Relaxed structures from a DFT study of these cases:
- the Σ35 (513)[11-2] symmetric tilt grain boundary in fcc Cu; pulled along its normal at 0 K with the lateral lattice held, 40-site bicrystal 4.4 Å across at its narrowest with boundaries 12 Å apart
- a perfect crystal of fcc Cu; pulled normal to (513) at 0 K with the lateral lattice held and no shear, in its smallest cell

They can include metastable forms, forms that only their symmetry keeps from distorting, and reference structures, such as a clean host or a free molecule. Many lattices were held, and may come from another functional. Learned potentials proposed many of the starting structures, and made any amorphous part.

A periodic cell (40 Cu atoms), relaxed in r2SCAN with the lattice held, which leaves a tensile stress of 0.6 GPa along z:
40
Lattice="4.388 0 0 -0.7313 4.3266 0 0 0 24.7313" pbc="T T T"
Cu 0.517 0.882 0.005
Cu 2.055 3.949 0.019
Cu -0.058 3.002 1.179
Cu 2.206 1.819 1.508
Cu -0.039 0.75 2.325
Cu 1.486 3.951 2.8
Cu 3.63 2.837 3.507
Cu 1.469 1.727 4.033
Cu 3.639 0.612 4.705
Cu 0.73 3.83 5.256
Cu 2.905 2.715 5.909
Cu 0.726 1.608 6.47
Cu 2.901 0.494 7.123
Cu -0.008 3.711 7.673
Cu 2.16 2.596 8.347
Cu 0.001 1.486 8.872
Cu 2.144 0.372 9.581
Cu 3.67 3.572 10.05
Cu 1.427 2.507 10.882
Cu 3.691 1.321 11.197
Cu 1.595 0.379 12.383
Cu 3.133 3.446 12.371
Cu 3.708 1.326 13.545
Cu 1.443 2.508 13.873
Cu 3.688 3.578 14.691
Cu 2.163 0.377 15.166
Cu 0.02 1.49 15.872
Cu 2.18 2.601 16.399
Cu 0.011 3.716 17.07
Cu 2.92 0.498 17.622
Cu 0.745 1.613 18.275
Cu 2.924 2.72 18.835
Cu 0.75 3.835 19.489
Cu 3.659 0.617 20.039
Cu 1.491 1.732 20.712
Cu 3.65 2.842 21.237
Cu 1.507 3.955 21.946
Cu -0.018 0.756 22.415
Cu 2.224 1.82 23.248
Cu -0.039 3.007 23.563

A periodic cell (40 Cu atoms), relaxed in r2SCAN with the lattice held, which leaves a tensile stress of 5.9 GPa along z:
40
Lattice="4.388 0 0 -0.7313 4.3266 0 0 0 25.4732" pbc="T T T"
Cu 0.489 0.95 0.005
Cu 2.022 3.969 0.018
Cu -0.101 3.063 1.208
Cu 2.154 1.861 1.605
Cu -0.071 0.8 2.389
Cu 1.446 3.979 2.912
Cu 3.61 2.873 3.607
Cu 1.446 1.742 4.173
Cu 3.629 0.628 4.841
Cu 0.72 3.833 5.426
Cu 2.906 2.716 6.079
Cu 0.729 1.597 6.67
Cu 2.915 0.481 7.326
Cu 0.007 3.684 7.908
Cu 2.19 2.571 8.578
Cu 0.028 1.441 9.143
Cu 2.192 0.335 9.84
Cu 3.71 3.513 10.358
Cu 1.487 2.455 11.154
Cu 3.742 1.253 11.542
Cu 3.165 3.373 12.743
Cu 1.631 0.355 12.756
Cu 3.753 1.26 13.945
Cu 1.497 2.463 14.342
Cu 3.722 3.523 15.128
Cu 2.204 0.344 15.648
Cu 0.041 1.452 16.344
Cu 2.204 2.581 16.911
Cu 0.021 3.695 17.578
Cu 2.93 0.491 18.162
Cu 0.743 1.608 18.818
Cu 2.922 2.727 19.407
Cu 0.735 3.844 20.062
Cu 3.643 0.639 20.645
Cu 1.461 1.754 21.314
Cu 3.622 2.882 21.88
Cu 1.459 3.99 22.575
Cu -0.058 0.809 23.094
Cu 2.165 1.869 23.89
Cu -0.09 3.07 24.278

A periodic cell (40 Cu atoms), relaxed in r2SCAN with the lattice held, which leaves a tensile stress of 10.2 GPa along z:
40
Lattice="4.388 0 0 -0.7313 4.3266 0 0 0 26.2151" pbc="T T T"
Cu 0.519 0.992 0.003
Cu 2.038 3.945 0.025
Cu -0.104 3.099 1.236
Cu 2.132 1.895 1.717
Cu -0.078 0.827 2.454
Cu 1.427 4.003 3.033
Cu 3.607 2.893 3.708
Cu 1.438 1.758 4.315
Cu 3.631 0.641 4.979
Cu 0.72 3.842 5.593
Cu 2.914 2.722 6.25
Cu 0.734 1.6 6.867
Cu 2.929 0.48 7.524
Cu 0.017 3.681 8.137
Cu 2.209 2.563 8.803
Cu 0.042 1.429 9.409
Cu 2.22 0.32 10.084
Cu 3.723 3.495 10.659
Cu 1.514 2.43 11.408
Cu 3.75 1.226 11.879
Cu 1.62 0.388 13.129
Cu 3.14 3.343 13.11
Cu 3.76 1.235 14.344
Cu 1.524 2.439 14.822
Cu 3.734 3.506 15.561
Cu 2.23 0.33 16.141
Cu 0.051 1.441 16.815
Cu 2.219 2.575 17.422
Cu 0.026 3.693 18.086
Cu 2.937 0.492 18.701
Cu 0.743 1.612 19.357
Cu 2.923 2.735 19.974
Cu 0.728 3.855 20.631
Cu 3.639 0.655 21.245
Cu 1.447 1.773 21.91
Cu 3.614 2.907 22.517
Cu 1.435 4.018 23.192
Cu -0.068 0.841 23.767
Cu 2.141 1.909 24.513
Cu -0.094 3.109 24.987

A periodic cell (40 Cu atoms), relaxed in r2SCAN with the lattice held, which leaves a tensile stress of 13.4 GPa along z:
40
Lattice="4.388 0 0 -0.7313 4.3266 0 0 0 26.9571" pbc="T T T"
Cu 0.592 1.016 0.002
Cu -0.072 3.128 1.267
Cu 2.136 1.946 1.842
Cu -0.06 0.854 2.524
Cu 1.426 4.04 3.165
Cu 3.616 2.916 3.813
Cu 1.441 1.783 4.461
Cu 3.64 0.657 5.122
Cu 0.724 3.855 5.762
Cu 2.923 2.73 6.422
Cu 0.74 1.606 7.061
Cu 2.94 0.48 7.721
Cu 0.023 3.679 8.362
Cu 2.223 2.553 9.023
Cu 0.047 1.421 9.671
Cu 2.238 0.296 10.317
Cu 3.724 3.483 10.96
Cu 1.527 2.389 11.64
Cu 3.734 1.209 12.218
Cu 1.571 0.478 13.494
Cu 3.066 3.32 13.482
Cu 3.733 1.212 14.749
Cu 1.525 2.397 15.324
Cu 3.721 3.487 16.005
Cu 2.234 0.301 16.644
Cu 0.043 1.423 17.294
Cu 2.218 2.556 17.94
Cu 0.019 3.681 18.601
Cu 2.935 0.482 19.241
Cu 0.736 1.606 19.901
Cu 2.918 2.73 20.54
Cu 0.719 3.854 21.2
Cu 3.636 0.655 21.84
Cu 1.436 1.78 22.501
Cu 3.612 2.912 23.148
Cu 1.421 4.035 23.796
Cu -0.067 0.848 24.438
Cu 2.131 1.939 25.116
Cu -0.077 3.123 25.693
Cu 2.089 3.857 26.944

A periodic cell (40 Cu atoms), relaxed in r2SCAN with the lattice held, which leaves a tensile stress of 15.6 GPa along z:
40
Lattice="4.388 0 0 -0.7313 4.3266 0 0 0 27.699" pbc="T T T"
Cu 0.664 1.03 0.002
Cu 2.124 3.695 0.001
Cu -0.054 3.138 1.307
Cu 2.128 1.98 1.985
Cu -0.053 0.861 2.609
Cu 1.418 4.062 3.309
Cu 3.62 2.923 3.931
Cu 1.44 1.795 4.614
Cu 3.644 0.662 5.274
Cu 0.724 3.86 5.932
Cu 2.927 2.732 6.599
Cu 0.743 1.605 7.253
Cu 2.946 0.477 7.92
Cu 0.026 3.675 8.577
Cu 2.23 2.541 9.238
Cu 0.049 1.412 9.92
Cu 2.251 0.275 10.543
Cu 3.722 3.474 11.243
Cu 1.54 2.356 11.866
Cu 3.722 1.196 12.546
Cu 1.542 0.64 13.849
Cu 2.999 3.302 13.852
Cu 3.721 1.194 15.157
Cu 1.538 2.352 15.837
Cu 3.718 3.471 16.46
Cu 2.248 0.271 17.16
Cu 0.045 1.409 17.782
Cu 2.226 2.537 18.465
Cu 0.022 3.671 19.126
Cu 2.942 0.473 19.783
Cu 0.739 1.601 20.449
Cu 2.923 2.728 21.104
Cu 0.72 3.856 21.771
Cu 3.64 0.658 22.428
Cu 1.436 1.791 23.089
Cu 3.617 2.92 23.771
Cu 1.415 4.058 24.395
Cu -0.056 0.859 25.094
Cu 2.126 1.976 25.718
Cu -0.056 3.136 26.396

A periodic cell (40 Cu atoms), relaxed in r2SCAN with the lattice held, which leaves a tensile stress of 17.1 GPa along z:
40
Lattice="4.388 0 0 -0.7313 4.3266 0 0 0 28.441" pbc="T T T"
Cu 0.762 1.046 -0.001
Cu 2.131 3.459 -0.001
Cu -0.047 3.14 1.354
Cu 2.123 2.008 2.136
Cu -0.044 0.864 2.725
Cu 1.415 4.079 3.463
Cu 3.624 2.929 4.065
Cu 1.44 1.807 4.776
Cu 3.645 0.665 5.436
Cu 0.722 3.864 6.107
Cu 2.927 2.733 6.782
Cu 0.743 1.604 7.444
Cu 2.947 0.473 8.117
Cu 0.024 3.672 8.789
Cu 2.229 2.531 9.448
Cu 0.045 1.408 10.158
Cu 2.254 0.257 10.763
Cu 3.712 3.471 11.499
Cu 1.544 2.328 12.087
Cu 3.713 1.194 12.867
Cu 1.534 0.865 14.217
Cu 2.905 3.287 14.219
Cu 3.711 1.192 15.571
Cu 1.542 2.325 16.35
Cu 3.709 3.468 16.938
Cu 2.251 0.253 17.675
Cu 0.042 1.404 18.28
Cu 2.225 2.527 18.99
Cu 0.02 3.668 19.65
Cu 2.943 0.469 20.322
Cu 0.738 1.6 20.996
Cu 2.923 2.729 21.658
Cu 0.718 3.861 22.332
Cu 3.641 0.662 23.003
Cu 1.437 1.803 23.663
Cu 3.621 2.925 24.375
Cu 1.412 4.077 24.977
Cu -0.046 0.862 25.715
Cu 2.121 2.006 26.304
Cu -0.048 3.139 27.086

A periodic cell (40 Cu atoms), relaxed in r2SCAN with the lattice held, which leaves a tensile stress of 18.5 GPa along z:
40
Lattice="4.388 0 0 -0.7313 4.3266 0 0 0 29.1829" pbc="T T T"
Cu 0.798 1.025 0.002
Cu 2.142 3.299 0.002
Cu -0.038 3.121 1.398
Cu 2.123 2.023 2.258
Cu -0.036 0.856 2.844
Cu 1.415 4.085 3.609
Cu 3.626 2.922 4.199
Cu 1.441 1.807 4.931
Cu 3.646 0.659 5.597
Cu 0.722 3.86 6.28
Cu 2.927 2.725 6.962
Cu 0.741 1.597 7.632
Cu 2.946 0.462 8.314
Cu 0.021 3.663 8.998
Cu 2.227 2.515 9.663
Cu 0.042 1.401 10.395
Cu 2.253 0.238 10.986
Cu 3.704 3.468 11.75
Cu 1.544 2.301 12.337
Cu 3.705 1.203 13.197
Cu 1.525 1.028 14.594
Cu 2.867 3.301 14.593
Cu 3.705 1.205 15.99
Cu 1.545 2.304 16.85
Cu 3.704 3.471 17.436
Cu 2.253 0.242 18.2
Cu 0.042 1.405 18.791
Cu 2.227 2.52 19.523
Cu 0.022 3.667 20.189
Cu 2.946 0.467 20.872
Cu 0.741 1.602 21.555
Cu 2.927 2.73 22.224
Cu 0.721 3.864 22.907
Cu 3.646 0.664 23.59
Cu 1.441 1.812 24.256
Cu 3.626 2.926 24.988
Cu 1.415 4.089 25.578
Cu -0.036 0.859 26.343
Cu 2.123 2.027 26.928
Cu -0.038 3.123 27.789

A periodic cell (40 Cu atoms), relaxed in r2SCAN with the lattice held, which leaves a tensile stress of 19.4 GPa along z:
40
Lattice="4.388 0 0 -0.7313 4.3266 0 0 0 29.9249" pbc="T T T"
Cu 0.754 0.971 0.008
Cu 2.152 3.149 0.002
Cu -0.034 3.079 1.429
Cu 2.129 2.057 2.39
Cu -0.025 0.855 2.97
Cu 1.424 4.104 3.768
Cu 3.633 2.925 4.346
Cu 1.446 1.818 5.091
Cu 3.653 0.664 5.761
Cu 0.726 3.863 6.453
Cu 2.931 2.725 7.145
Cu 0.743 1.597 7.815
Cu 2.948 0.458 8.506
Cu 0.02 3.658 9.198
Cu 2.227 2.503 9.869
Cu 0.04 1.396 10.611
Cu 2.248 0.218 11.192
Cu 3.696 3.466 11.986
Cu 1.539 2.262 12.57
Cu 3.7 1.25 13.543
Cu 1.514 1.184 14.967
Cu 2.913 3.361 14.99
Cu 3.7 1.253 16.398
Cu 1.538 2.28 17.353
Cu 3.692 3.481 17.93
Cu 2.243 0.231 18.732
Cu 0.034 1.41 19.309
Cu 2.221 2.515 20.054
Cu 0.014 3.669 20.724
Cu 2.941 0.469 21.416
Cu 0.736 1.608 22.108
Cu 2.924 2.734 22.778
Cu 0.719 3.873 23.469
Cu 3.646 0.672 24.162
Cu 1.439 1.826 24.832
Cu 3.627 2.932 25.576
Cu 1.418 4.111 26.155
Cu -0.029 0.862 26.953
Cu 2.126 2.065 27.534
Cu -0.035 3.081 28.501

A periodic cell (40 Cu atoms), relaxed in r2SCAN with the lattice held, which leaves a tensile stress of 14.9 GPa along z:
40
Lattice="4.388 0 0 -0.7313 4.3266 0 0 0 30.1103" pbc="T T T"
Cu 2.09 2.51 0.347
Cu 0.738 0.134 0.645
Cu -0.083 2.239 1.759
Cu 2.11 1.154 2.551
Cu 3.59 4.322 3.128
Cu 1.399 3.218 3.845
Cu 3.613 2.075 4.435
Cu 1.431 0.954 5.134
Cu 2.909 4.147 5.768
Cu 0.719 3.019 6.435
Cu 2.928 1.893 7.084
Cu 0.747 0.768 7.733
Cu 2.22 3.966 8.394
Cu 0.031 2.829 9.04
Cu 2.24 1.698 9.736
Cu 0.079 0.562 10.354
Cu 1.53 3.785 10.975
Cu 3.732 2.605 11.619
Cu 1.53 1.702 12.507
Cu 3.751 1.96 14.149
Cu 1.582 1.816 15.394
Cu 2.93 4.194 15.693
Cu 3.752 2.088 16.809
Cu 1.559 3.172 17.6
Cu 0.079 0.004 18.177
Cu 2.27 1.109 18.894
Cu 0.057 2.252 19.485
Cu 2.239 3.373 20.184
Cu 0.76 0.18 20.818
Cu 2.95 1.309 21.485
Cu 0.741 2.436 22.134
Cu 2.922 3.561 22.783
Cu 1.449 0.363 23.444
Cu 3.638 1.5 24.091
Cu 1.428 2.631 24.787
Cu 3.59 3.768 25.404
Cu 2.139 0.545 26.026
Cu -0.063 1.725 26.671
Cu 2.139 2.628 27.555
Cu -0.08 2.365 29.209

A periodic cell (40 Cu atoms), relaxed in PBEsol with the lattice held, which leaves a tensile stress of 0.6 GPa along z:
40
Lattice="4.3714 0 0 -0.7286 4.3102 0 0 0 24.6375" pbc="T T T"
Cu 2.036 3.932 0.013
Cu -0.066 2.991 1.166
Cu 2.194 1.805 1.485
Cu -0.04 0.747 2.311
Cu 1.479 3.931 2.78
Cu 3.616 2.825 3.485
Cu 1.464 1.716 4.009
Cu 3.625 0.607 4.679
Cu 0.728 3.812 5.228
Cu 2.895 2.701 5.878
Cu 0.725 1.598 6.437
Cu 2.892 0.488 7.088
Cu -0.005 3.693 7.636
Cu 2.155 2.582 8.307
Cu 0.005 1.475 8.83
Cu 2.14 0.368 9.537
Cu 3.66 3.552 10.001
Cu 1.428 2.498 10.84
Cu 3.687 1.309 11.146
Cu 1.605 0.371 12.325
Cu 3.142 3.426 12.317
Cu 3.704 1.313 13.486
Cu 1.447 2.497 13.805
Cu 3.682 3.558 14.629
Cu 2.163 0.371 15.099
Cu 0.028 1.48 15.804
Cu 2.18 2.586 16.328
Cu 0.019 3.697 16.998
Cu 2.917 0.492 17.547
Cu 0.751 1.603 18.197
Cu 2.922 2.706 18.755
Cu 0.756 3.816 19.407
Cu 3.653 0.611 19.954
Cu 1.495 1.722 20.626
Cu 3.643 2.83 21.148
Cu 1.51 3.935 21.857
Cu -0.011 0.754 22.317
Cu 2.22 1.804 23.164
Cu -0.041 2.998 23.464
Cu 0.495 0.88 24.634

A periodic cell (40 Cu atoms), relaxed in PBEsol with the lattice held, which leaves a tensile stress of 6.2 GPa along z:
40
Lattice="4.3714 0 0 -0.7286 4.3102 0 0 0 25.3766" pbc="T T T"
Cu 0.444 0.945 0
Cu 1.985 3.953 0.001
Cu -0.111 3.055 1.199
Cu 2.145 1.84 1.562
Cu -0.068 0.801 2.381
Cu 1.444 3.959 2.887
Cu 3.597 2.863 3.587
Cu 1.445 1.737 4.148
Cu 3.616 0.629 4.817
Cu 0.719 3.821 5.397
Cu 2.896 2.71 6.05
Cu 0.726 1.596 6.639
Cu 2.903 0.485 7.292
Cu 0.006 3.677 7.872
Cu 2.178 2.57 8.542
Cu 0.026 1.442 9.101
Cu 2.179 0.348 9.803
Cu 3.692 3.504 10.306
Cu 1.481 2.469 11.131
Cu 3.738 1.25 11.489
Cu 1.646 0.355 12.691
Cu 3.189 3.361 12.688
Cu 3.742 1.251 13.887
Cu 1.485 2.468 14.248
Cu 3.697 3.505 15.07
Cu 2.184 0.348 15.574
Cu 0.031 1.443 16.276
Cu 2.183 2.57 16.836
Cu 0.011 3.678 17.505
Cu 2.908 0.486 18.085
Cu 0.731 1.596 18.739
Cu 2.901 2.711 19.327
Cu 0.724 3.822 19.98
Cu 3.621 0.63 20.561
Cu 1.449 1.737 21.229
Cu 3.601 2.864 21.79
Cu 1.447 3.96 22.491
Cu -0.065 0.802 22.995
Cu 2.147 1.84 23.816
Cu -0.109 3.056 24.178

A periodic cell (40 Cu atoms), relaxed in PBEsol with the lattice held, which leaves a tensile stress of 10.7 GPa along z:
40
Lattice="4.3714 0 0 -0.7286 4.3102 0 0 0 26.1157" pbc="T T T"
Cu 0.471 0.984 0.001
Cu 1.999 3.946 0.001
Cu -0.115 3.09 1.228
Cu 2.123 1.876 1.67
Cu -0.079 0.828 2.446
Cu 1.421 3.983 3.006
Cu 3.589 2.883 3.689
Cu 1.431 1.75 4.289
Cu 3.613 0.639 4.956
Cu 0.712 3.824 5.566
Cu 2.897 2.71 6.222
Cu 0.725 1.59 6.839
Cu 2.91 0.475 7.495
Cu 0.01 3.661 8.105
Cu 2.192 2.551 8.772
Cu 0.034 1.416 9.372
Cu 2.201 0.318 10.055
Cu 3.701 3.471 10.615
Cu 1.5 2.425 11.395
Cu 3.738 1.209 11.831
Cu 1.627 0.356 13.062
Cu 3.156 3.315 13.06
Cu 3.741 1.21 14.287
Cu 1.502 2.426 14.726
Cu 3.704 3.472 15.505
Cu 2.205 0.318 16.064
Cu 0.037 1.418 16.746
Cu 2.195 2.551 17.347
Cu 0.014 3.662 18.014
Cu 2.914 0.476 18.624
Cu 0.729 1.59 19.28
Cu 2.901 2.71 19.897
Cu 0.717 3.825 20.553
Cu 3.617 0.638 21.163
Cu 1.435 1.749 21.83
Cu 3.593 2.882 22.43
Cu 1.426 3.982 23.113
Cu -0.074 0.828 23.672
Cu 2.128 1.874 24.452
Cu -0.111 3.09 24.889

A periodic cell (40 Cu atoms), relaxed in PBEsol with the lattice held, which leaves a tensile stress of 14.2 GPa along z:
40
Lattice="4.3714 0 0 -0.7286 4.3102 0 0 0 26.8548" pbc="T T T"
Cu 0.531 1.01 -0.001
Cu -0.091 3.112 1.257
Cu 2.124 1.908 1.782
Cu -0.068 0.843 2.511
Cu 1.416 4.002 3.128
Cu 3.594 2.893 3.79
Cu 1.429 1.76 4.429
Cu 3.616 0.641 5.095
Cu 0.712 3.827 5.732
Cu 2.9 2.706 6.393
Cu 0.725 1.586 7.032
Cu 2.914 0.464 7.693
Cu 0.009 3.651 8.33
Cu 2.197 2.532 8.996
Cu 0.032 1.399 9.636
Cu 2.209 0.29 10.298
Cu 3.693 3.448 10.914
Cu 1.502 2.384 11.645
Cu 3.716 1.179 12.168
Cu 1.582 0.392 13.428
Cu 3.094 3.282 13.426
Cu 3.717 1.18 14.685
Cu 1.503 2.385 15.21
Cu 3.695 3.451 15.938
Cu 2.211 0.291 16.556
Cu 0.032 1.4 17.217
Cu 2.197 2.534 17.856
Cu 0.009 3.651 18.522
Cu 2.913 0.466 19.159
Cu 0.724 1.586 19.821
Cu 2.899 2.707 20.459
Cu 0.71 3.827 21.121
Cu 3.614 0.642 21.759
Cu 1.426 1.76 22.423
Cu 3.591 2.893 23.063
Cu 1.413 4.002 23.723
Cu -0.07 0.842 24.342
Cu 2.122 1.908 25.069
Cu -0.092 3.112 25.595
Cu 2.043 3.9 26.851

A periodic cell (40 Cu atoms), relaxed in PBEsol with the lattice held, which leaves a tensile stress of 16.7 GPa along z:
40
Lattice="4.3714 0 0 -0.7286 4.3102 0 0 0 27.594" pbc="T T T"
Cu -0.058 3.129 1.289
Cu 2.128 1.95 1.912
Cu -0.054 0.856 2.583
Cu 1.416 4.029 3.26
Cu 3.603 2.904 3.898
Cu 1.431 1.776 4.573
Cu 3.622 0.649 5.239
Cu 0.713 3.834 5.897
Cu 2.905 2.709 6.566
Cu 0.727 1.587 7.223
Cu 2.919 0.462 7.891
Cu 0.01 3.648 8.549
Cu 2.201 2.52 9.215
Cu 0.029 1.393 9.891
Cu 2.216 0.267 10.528
Cu 3.684 3.441 11.207
Cu 1.502 2.346 11.876
Cu 3.688 1.167 12.501
Cu 1.528 0.5 13.796
Cu 3.015 3.268 13.794
Cu 3.687 1.167 15.088
Cu 1.501 2.348 15.709
Cu 3.682 3.44 16.381
Cu 2.214 0.267 17.059
Cu 0.028 1.391 17.698
Cu 2.199 2.52 18.372
Cu 0.008 3.646 19.038
Cu 2.917 0.461 19.695
Cu 0.726 1.585 20.366
Cu 2.904 2.708 21.02
Cu 0.713 3.831 21.69
Cu 3.622 0.646 22.347
Cu 1.43 1.772 23.015
Cu 3.602 2.901 23.688
Cu 1.416 4.024 24.328
Cu -0.053 0.852 25.004
Cu 2.129 1.944 25.676
Cu -0.058 3.127 26.296
Cu 0.613 1.028 27.59
Cu 2.101 3.798 27.585

A periodic cell (40 Cu atoms), relaxed in PBEsol with the lattice held, which leaves a tensile stress of 18.2 GPa along z:
40
Lattice="4.3714 0 0 -0.7286 4.3102 0 0 0 28.3331" pbc="T T T"
Cu -0.041 3.126 1.328
Cu 2.124 1.978 2.058
Cu -0.046 0.851 2.674
Cu 1.411 4.044 3.402
Cu 3.607 2.903 4.021
Cu 1.43 1.782 4.725
Cu 3.625 0.647 5.392
Cu 0.712 3.834 6.064
Cu 2.906 2.706 6.741
Cu 0.727 1.582 7.406
Cu 2.919 0.454 8.084
Cu 0.007 3.641 8.758
Cu 2.201 2.505 9.426
Cu 0.024 1.384 10.129
Cu 2.219 0.244 10.748
Cu 3.675 3.436 11.473
Cu 1.506 2.31 12.092
Cu 3.671 1.162 12.822
Cu 1.501 0.702 14.16
Cu 2.928 3.256 14.159
Cu 3.67 1.163 15.498
Cu 1.506 2.313 16.227
Cu 3.675 3.437 16.845
Cu 2.219 0.246 17.572
Cu 0.025 1.386 18.19
Cu 2.201 2.507 18.894
Cu 0.008 3.642 19.562
Cu 2.92 0.455 20.233
Cu 0.727 1.583 20.91
Cu 2.906 2.706 21.576
Cu 0.713 3.834 22.254
Cu 3.625 0.647 22.924
Cu 1.431 1.782 23.592
Cu 3.608 2.903 24.296
Cu 1.413 4.043 24.916
Cu -0.044 0.852 25.642
Cu 2.126 1.977 26.261
Cu -0.04 3.126 26.988
Cu 0.699 1.032 28.326
Cu 2.13 3.594 28.325

A periodic cell (40 Cu atoms), relaxed in PBEsol with the lattice held, which leaves a tensile stress of 19.4 GPa along z:
40
Lattice="4.3714 0 0 -0.7286 4.3102 0 0 0 29.0722" pbc="T T T"
Cu -0.029 3.118 1.382
Cu 2.124 2.001 2.207
Cu -0.036 0.849 2.806
Cu 1.41 4.057 3.561
Cu 3.607 2.904 4.168
Cu 1.429 1.79 4.89
Cu 3.623 0.65 5.562
Cu 0.709 3.836 6.242
Cu 2.902 2.706 6.928
Cu 0.723 1.582 7.598
Cu 2.917 0.452 8.283
Cu 0.002 3.639 8.964
Cu 2.196 2.498 9.635
Cu 0.018 1.384 10.358
Cu 2.216 0.231 10.964
Cu 3.663 3.438 11.72
Cu 1.501 2.287 12.319
Cu 3.654 1.169 13.142
Cu 1.486 0.919 14.53
Cu 2.841 3.254 14.531
Cu 3.655 1.169 15.918
Cu 1.501 2.288 16.739
Cu 3.664 3.438 17.338
Cu 2.216 0.232 18.093
Cu 0.018 1.384 18.7
Cu 2.197 2.498 19.423
Cu 0.002 3.639 20.094
Cu 2.916 0.452 20.776
Cu 0.724 1.582 21.46
Cu 2.903 2.706 22.131
Cu 0.709 3.836 22.816
Cu 3.624 0.649 23.497
Cu 1.429 1.789 24.168
Cu 3.608 2.904 24.892
Cu 1.41 4.056 25.497
Cu -0.036 0.848 26.252
Cu 2.124 1.999 26.851
Cu -0.029 3.118 27.675
Cu 0.784 1.032 29.064
Cu 2.14 3.361 29.064

A periodic cell (40 Cu atoms), relaxed in PBEsol with the lattice held, which leaves a tensile stress of 20.3 GPa along z:
40
Lattice="4.3714 0 0 -0.7286 4.3102 0 0 0 29.8114" pbc="T T T"
Cu -0.013 3.096 1.425
Cu 2.134 2.026 2.328
Cu -0.024 0.849 2.935
Cu 1.417 4.069 3.709
Cu 3.612 2.906 4.309
Cu 1.431 1.797 5.044
Cu 3.625 0.652 5.721
Cu 0.708 3.837 6.412
Cu 2.9 2.705 7.106
Cu 0.719 1.58 7.779
Cu 2.91 0.448 8.475
Cu -0.007 3.634 9.165
Cu 2.187 2.489 9.841
Cu 0.006 1.38 10.577
Cu 2.203 0.215 11.177
Cu 3.644 3.437 11.953
Cu 1.487 2.26 12.557
Cu 3.634 1.192 13.463
Cu 1.466 1.071 14.898
Cu 2.828 3.288 14.898
Cu 3.635 1.191 16.333
Cu 1.488 2.257 17.241
Cu 3.645 3.435 17.846
Cu 2.205 0.213 18.623
Cu 0.009 1.378 19.222
Cu 2.189 2.487 19.958
Cu -0.004 3.632 20.635
Cu 2.914 0.446 21.324
Cu 0.722 1.578 22.019
Cu 2.903 2.703 22.693
Cu 0.712 3.835 23.387
Cu 3.628 0.649 24.078
Cu 1.434 1.794 24.754
Cu 3.614 2.903 25.49
Cu 1.419 4.066 26.09
Cu -0.022 0.847 26.866
Cu 2.135 2.022 27.472
Cu -0.012 3.095 28.37
Cu 0.801 1 29.797
Cu 2.156 3.224 29.804

A periodic cell (40 Cu atoms), relaxed in PBEsol with the lattice held, which leaves a tensile stress of 20.4 GPa along z:
40
Lattice="4.3714 0 0 -0.7286 4.3102 0 0 0 30.1809" pbc="T T T"
Cu -0.006 3.063 1.442
Cu 2.142 2.032 2.395
Cu -0.016 0.839 2.993
Cu 1.424 4.068 3.785
Cu 3.618 2.899 4.381
Cu 1.437 1.792 5.118
Cu 3.63 0.646 5.799
Cu 0.711 3.829 6.489
Cu 2.903 2.697 7.19
Cu 0.719 1.572 7.861
Cu 2.911 0.439 8.56
Cu -0.008 3.624 9.253
Cu 2.186 2.476 9.931
Cu 0.005 1.371 10.671
Cu 2.199 0.199 11.263
Cu 3.638 3.432 12.059
Cu 1.482 2.234 12.657
Cu 3.632 1.222 13.63
Cu 1.459 1.167 15.082
Cu 2.871 3.327 15.084
Cu 3.631 1.223 16.534
Cu 1.482 2.238 17.505
Cu 3.639 3.435 18.103
Cu 2.199 0.203 18.898
Cu 0.006 1.375 19.492
Cu 2.187 2.48 20.23
Cu -0.007 3.628 20.908
Cu 2.912 0.443 21.601
Cu 0.72 1.575 22.301
Cu 2.903 2.7 22.971
Cu 0.712 3.833 23.672
Cu 3.63 0.649 24.363
Cu 1.437 1.795 25.043
Cu 3.618 2.902 25.781
Cu 1.425 4.072 26.376
Cu -0.014 0.843 27.166
Cu 2.142 2.035 27.769
Cu -0.007 3.063 28.723
Cu 0.772 0.959 30.174
Cu 2.165 3.135 30.173

A periodic cell (40 Cu atoms), relaxed in RPBE with the lattice held, which leaves a tensile stress of 0.4 GPa along z:
40
Lattice="4.5071 0 0 -0.7512 4.4441 0 0 0 25.4026" pbc="T T T"
Cu 0.543 0.896 0.002
Cu 2.121 4.042 0.001
Cu -0.039 3.077 1.209
Cu 2.282 1.86 1.547
Cu -0.022 0.765 2.387
Cu 1.541 4.054 2.88
Cu 3.743 2.91 3.596
Cu 1.522 1.769 4.145
Cu 3.751 0.625 4.825
Cu 0.761 3.929 5.399
Cu 2.996 2.786 6.062
Cu 0.755 1.648 6.644
Cu 2.991 0.504 7.306
Cu 0.001 3.809 7.88
Cu 2.23 2.664 8.561
Cu 0.01 1.524 9.111
Cu 2.213 0.38 9.825
Cu 3.775 3.669 10.321
Cu 1.471 2.573 11.157
Cu 3.793 1.356 11.499
Cu 1.63 0.391 12.702
Cu 3.208 3.537 12.704
Cu 3.787 1.357 13.911
Cu 1.466 2.574 14.247
Cu 3.77 3.669 15.088
Cu 2.208 0.379 15.582
Cu 0.007 1.524 16.297
Cu 2.227 2.664 16.846
Cu -0.001 3.809 17.528
Cu 2.99 0.504 18.1
Cu 0.753 1.648 18.764
Cu 2.994 2.786 19.346
Cu 0.759 3.93 20.008
Cu 3.749 0.625 20.581
Cu 1.52 1.77 21.263
Cu 3.741 2.91 21.812
Cu 1.538 4.055 22.527
Cu -0.024 0.765 23.021
Cu 2.28 1.861 23.858
Cu -0.042 3.077 24.198
